1. zircon-type hafnium(IV) silicate, substitutional titanium impurity at the hafnium site (Ti_Hf), charge -1, spin 1/2, about D2d symmetry, nucleus: Ti with 8 O at 2.12 to 2.27 Å, part of the defect and with the most spin: HSE06 (remark: not checked against measurements) C_Q(⁴⁷Ti) 80.8 MHz, nuclear quadrupole coupling asymmetry η 0.00